formula	space group	case	method	result
BaSrRuO$_4$	No. 107	(001) in-plane biaxial strain of -4.5%, no out-of-plane cell relaxation	GGA-PBEsol	average nearest-neighbour interatomic distance 2.109 Å; d$_{min}$(Sr–first shell) 2.511 Å; longest Sr bond length in the first coordination shell 2.627 Å
MnFe2Ga	I4/mmm	+2.25% biaxial strain in the (001) plane, other dimensions held	GGA-PBEsol	average nearest-neighbour interatomic distance 2.465 Å; d$_{min}$(Fe–first shell) 2.465 Å; longest Fe bond length in the first coordination shell 2.465 Å